## reaction Rh(EtCp)(chd)* + O* → Rh(cyclo[CH2CHCHCHCHCH])(EtCp)* + OH* on Rh(211), chd: 1,3-cyclohexadiene
rev-vdW-DF2 results
remark: the barrier may be too low, as DFT didn't follow the whole path; a much lower path may exist
C-H distance in the transition state (breaking bond): 1.36 Å
H-O distance in the transition state (forming bond): 1.41 Å
magnitude of the transition state's imaginary frequency (rigid slab): 1345 cm-1
net Bader charge on the adsorbate in the transition state: -0.22 e
zero-point correction to the forward barrier: 0.00 eV

## gaseous Zr(OMe)2, name: dimethoxozirconium
PBE0-D3(BJ)//ωB97X-D3(BJ) results
remark: not checked against measurements; a ground state's spin is unsure
vertical ionization energy: 5.90 eV
adiabatic ionization energy: 5.68 eV
vertical electron affinity: 0.34 eV
adiabatic electron affinity: 0.57 eV

## monoclinic (P21/c) HfO2 with Gd on 6.25% of the cation sites, Sc on 6.25% of the cation sites and compensating vacancies on 3.12% of the O sites, stress-free, one quasi-random Hf28Gd2Sc2O62 cell
PBEsol results
mean static permittivity (at fixed strain): 18.0
lowest principal static permittivity (at fixed strain): 15.5
middle principal static permittivity (at fixed strain): 18.4
highest principal static permittivity (at fixed strain): 20.1

## surface reaction Al(CH₃)₃Cl* + Ti(CH₃)Cl₂* ⟶ Ti(CH₃)₂Cl₂* + Al(CH₃)₂Cl* on the Al-terminated Al₃Ti(110) slab
harmonic transition-state theory on RPBE//rev-vdW-DF2 results
remark: the saddle is only one stage's, and another may be higher; DFT didn't follow the whole path
log10 of the forward rate constant in s⁻¹ (200 °C, per site at unit coverages): 8.1
log10 of the forward rate constant in s⁻¹ (300 °C, per site at unit coverages): 8.7
log10 of the forward rate constant in s⁻¹ (400 °C, per site at unit coverages): 9.2

## substitutional W on the Al site at the Σ3 (112)[11̄0] symmetric tilt grain boundary of CsCl-type IrAl, 0.88 nm² per solute atom
PBEsol results
remark: not checked against measurements
Rice-Wang change in the work of separation per solute atom (negative if embrittling) (solute at its most stable site on either fracture surface): -1.06 eV

## adsorbate-free GaAs(110), reaction PH3(g) → PH2* + H* (dissociative adsorption; PH2 goes to the Ga atom and H to the As atom) at two top atoms that surface each other across a trough (bare Ga and bare As), in-plane supercell area 1.35 nm²
transition-state theory on r²SCAN+rVV10 results
remark: this method missed its lab check on barriers
log10 of the rate of crossing the barrier in s⁻¹ (from the gas at 1 Torr, per free site, 400 °C): 3.3
log10 of the rate of crossing the barrier in s⁻¹ (from the gas at 1 Torr, per free site, 550 °C): 3.2
log10 of the rate of crossing the barrier in s⁻¹ (from the gas at 1 Torr, per free site, 700 °C): 3.1
log10 of the rate constant of crossing the barrier in s⁻¹ (from the adsorbed state, 400 °C): 7.9
log10 of the rate constant of crossing the barrier in s⁻¹ (from the adsorbed state, 550 °C): 8.7
log10 of the rate constant of crossing the barrier in s⁻¹ (from the adsorbed state, 700 °C): 9.3

## Si–Ge bond oxidation in SiH₂(GeH₃)-GeH₃ (SiGe model cluster) by aqueous HO₂⁻, multistep oxidation in 1 M etchant with 3 extra explicit solvent waters
DLPNO-CCSD(T)/CBS//B3LYP-D4 plus ωB97M-V/SMD solvation results
remark: this method missed its lab check
Gibbs energy of the reactant complex relative to the separated reactants (25 °C): 22.9 kJ/mol
Gibbs energy of the first transition state relative to the separated reactants (Si-O forms, 25 °C): 34.5 kJ/mol
Gibbs energy of the intermediate relative to the separated reactants (adduct, 25 °C): 17.2 kJ/mol
Gibbs energy of the second transition state relative to the separated reactants (Ge-O forms, Si-Ge breaks and O-O breaks, 25 °C): 44.7 kJ/mol
Gibbs energy of the product complex relative to the separated reactants (25 °C): -421.8 kJ/mol

## gaseous ZrF4(OMe2)⁻, doublet, anion of: (dimethyl ether)tetrafluorozirconium
ωB97X-D3(BJ) results
remark: the ion is at best metastable
highest Hirshfeld spin population on one F atom: 0.04
Hirshfeld spin population on the dimethyl ether ligand: 0.04

## one added water molecule (whole or as two hydroxyls) in amorphous Ga-Zn oxide (Ga:Zn = 1:2), at a site beside a void where it rests at charge 0 as two hydroxyls, with O bonded to Ga at 1.92 Å, Zn at 2.13 Å, Zn at 2.16 Å, and O bonded to Ga at 1.86 Å, Zn at 2.16 Å, Fermi level at the conduction band minimum, against water vapour
DD-PBE0 results
remark: a learned potential made the glass; not checked against measurements, and a related check on crystals missed; without dispersion; one site in one model
formation energy (charge 0): -0.80 eV

## ferroelectric orthorhombic HfO₂, Oᵢ center, charge +1, spin 1/2, about C1 symmetry, nucleus: O with 3 Hf at 2.06 to 2.15 Å, 2.55 Å from the atom with the most spin
r²SCAN on HSE06 geometries results
remark: this charge is never the stable one; the electron may be partly the host's own; in a test radical the isotropic part was over 25% off the all-electron value
isotropic ¹⁷O hyperfine coupling a: -10.6 MHz
axial ¹⁷O hyperfine coupling b (A∥ = a + 2b): -7.89 MHz

## amorphous SiO2 with 4.1 OH per nm², tetrakis(ethylmethylamido)hafnium adsorbed on a full inhibitor layer of acetic acid (bound by AcOH + OH* → C2H3O2* + H2O; 3.4 per nm²), less one molecule per cell,, 1.45 nm² cell
transition-state theory on optB88-vdW//r²SCAN+rVV10 results
remark: not checked against measurements; one patch of a glass that a learned potential made; the slab has a lower form; with estimated vibrations
log10 of the rate constant of molecular desorption in s⁻¹ (150 °C): 11.7

## polar orthorhombic (Pca21) HfO2 with Ti on 6.25% of the cation sites, (001) film at -2% biaxial strain, one quasi-random Hf30Ti2O64 cell, uniform polarization reversal with the polar and spacer layers swapping roles
r2SCAN results
remark: the same calculation in r2SCAN+rVV10 missed its lab check; real films switch at far lower fields
intrinsic coercive field from the path's steepest slope (forward): 19.8 MV/cm
intrinsic coercive field from the path's steepest slope (backward): 20.0 MV/cm

## gas-phase dissociative electron attachment e⁻ + Ga(Me-amd) → Ga + Me-amd⁻, Me-amd: N,N'-dimethylacetamidinato
ωB97M-V//ωB97X-D3(BJ) results
remark: not checked against measurements
thermochemical threshold energy at 0 K: 1.93 eV

## NiAl in Pm-3m, free-standing 0.86 nm diameter [110] nanowire, 20 atoms per repeat, as Al10Ni10, 300 K, current along the wire
RPBE on rescaled r²SCAN geometries results
remark: not checked against measurements
ballistic conductance: 6.01 G₀
ballistic conductance per cross-sectional area: 0.775 ×10¹⁵ S/m²
ratio to the bulk's ballistic conductance per area: 0.778
ratio to the bulk's conductivity (at the same constant relaxation time): 0.478

## breaking of the Si-N bond of the SiN_x model cluster Si(NHSiH₃)₃-NH₂ by the HF/H₃O⁺ pair in water, 3 additional explicit water molecules, 1 M preassociated etchant, associative pathway
ωB97M-V/SMD//B3LYP-D4 results
remark: this method missed its lab check
Gibbs energy of the reactant complex relative to the separated reactants (25 °C): -32.6 kJ/mol
Gibbs energy of the first transition state relative to the separated reactants (Si-F forms and 2 H transfers, 25 °C): -7.2 kJ/mol
Gibbs energy of the first intermediate relative to the separated reactants (adduct, 25 °C): -57.4 kJ/mol
Gibbs energy of the second transition state relative to the separated reactants (H transfer, 25 °C): -54.4 kJ/mol
Gibbs energy of the second intermediate relative to the separated reactants (adduct, 25 °C): -79.0 kJ/mol
Gibbs energy of the third transition state relative to the separated reactants (Si-N breaks, 25 °C): -38.4 kJ/mol

## cleavage of iodine from surface-bound SiI₃N(CH₃)₂, with SiI₂N(CH₃)₂ and I both staying adsorbed, on TaSi₂(101̄2) terminated by silicon
rev-vdW-DF2 results
remark: not checked against measurements; the surface itself rearranges
reaction energy (each species adsorbed separately): -1.81 eV